Simulation summary

clean TiN(100), reaction Mo(CO)6 → Mo(CO)5* + CO* at a full inhibitor layer of octylphosphonic acid (bound by OctPO3H2 → PC8H18O3* + ½ H2; 5.0 per nm²), less one molecule per cell,, 1.78 nm² supercell, gas pressure 10 Pa / transition-state theory on rev-vdW-DF2//r²SCAN+rVV10 (remark: not checked against measurements; a surface atom is drawn up, over an unknown barrier; from a constrained structure, not a true saddle; its electronic state is in doubt; the final products' energy is unknown; with estimated vibrations) / base-10 logarithm of the per-site net rate in s⁻¹ at 150 °C, assuming no competing reactions: -83.0 / base-10 logarithm of the per-site net rate in s⁻¹ at 250 °C, assuming no competing reactions: -67.5 / base-10 logarithm of the per-site net rate in s⁻¹ at 350 °C, assuming no competing reactions: -56.9
0.25 ML O(hcp)/Ru(0001) in the (2×2) phase, reaction MoO2Cl2 → MoO2Cl* + Cl* at a full inhibitor layer of (dimethylamino)trimethylsilane (bound by SiMe3(NMe2) → SiC3H9* + C2H6N*; 1.1 per nm²), 1.76 nm² supercell, gas pressure 10 Pa / transition-state theory on optB88-vdW//r²SCAN+rVV10 (remark: not checked against measurements; an upper limit; with estimated vibrations) / base-10 logarithm of the per-site net rate in s⁻¹ at 250 °C, assuming no competing reactions: 4.2 / base-10 logarithm of the per-site net rate in s⁻¹ at 400 °C, assuming no competing reactions: 3.9 / base-10 logarithm of the per-site net rate in s⁻¹ at 550 °C, assuming no competing reactions: 1.0
bare amorphous HfO2, reaction Ru(dmbd)(CO)3 → Ru(dmbd)(CO)2* + CO (Ru(dmbd)(CO)3 = tricarbonyl(2,3-dimethylbutadiene)ruthenium), 1.19 nm² cell, gas at 10 Pa / transition-state theory on optB88-vdW//r²SCAN+rVV10 (remark: r2SCAN+rVV10 missed its lab check on sticking probabilities; a lower path may exist; one patch of a glass that a learned potential made) / base-10 logarithm of the per-site net rate in s⁻¹ at 150 °C, assuming no competing reactions: -3.2 / base-10 logarithm of the per-site net rate in s⁻¹ at 250 °C, assuming no competing reactions: -3.0 / base-10 logarithm of the per-site net rate in s⁻¹ at 350 °C, assuming no competing reactions: -2.9 / base-10 logarithm of the per-site net rate in s⁻¹ at 450 °C, assuming no competing reactions: -2.9
a-SiO2 (4.1 OH/nm²), reaction O-H* + HfCl4 → O-HfCl3* + HCl at a full inhibitor layer of (dimethylamino)dimethyl(3,3,3-trifluoropropyl)silane (bound by SiMe2(C2H4CF3)(NMe2) + H* → SiC5H10F3* + C2H7N; 2.1 per nm²), 1.45 nm² supercell, gas pressure 10 Pa / transition-state theory on rev-vdW-DF2//r²SCAN+rVV10 (remark: not checked against measurements; one patch of a glass that a learned potential made; the slab has a lower form; with estimated vibrations) / base-10 logarithm of the per-site net rate in s⁻¹ at 150 °C, assuming no competing reactions: -4.9 / base-10 logarithm of the per-site net rate in s⁻¹ at 250 °C, assuming no competing reactions: -4.1 / base-10 logarithm of the per-site net rate in s⁻¹ at 350 °C, assuming no competing reactions: -3.4
clean (110) surface of tungsten, reaction Hf(NMe2)4 → C8H23HfN4* + H* (by C-H scission; Hf(NMe2)4 = tetrakis(dimethylamido)hafnium) at a full inhibitor layer of 1-octanethiol (bound by OctSH → C8H17S* + ½ H2; 6.1 per nm²), 1.48 nm² supercell, gas pressure 10 Pa / transition-state theory on rev-vdW-DF2//r²SCAN+rVV10 (remark: not checked against measurements; from a constrained structure, not a true saddle; the final products' energy is unknown; with estimated vibrations) / base-10 logarithm of the per-site net rate in s⁻¹ at 150 °C, assuming no competing reactions: -147.6 / base-10 logarithm of the per-site net rate in s⁻¹ at 250 °C, assuming no competing reactions: -120.7 / base-10 logarithm of the per-site net rate in s⁻¹ at 350 °C, assuming no competing reactions: -102.4